DFT results

adsorbed H atom on O-precovered Ru(0001), O precoverage 5.9 × 10¹⁴ cm⁻², slab cell with a surface area of 1.02 nm² | rev-vdW-DF2 | smallest bond length between H of the adsorbate and Ru of the surface 1.88 Å